{"formula": "Ag1 Au1 K2 S1 Se1", "sg": "No. 8", "xc": "DFT (LDA)", "remark": "doubtful", "mixing energy relative to K2AgAuS2 and K2AgAuSe2 in the P-6m2 structure [meV per atom]": 0.451}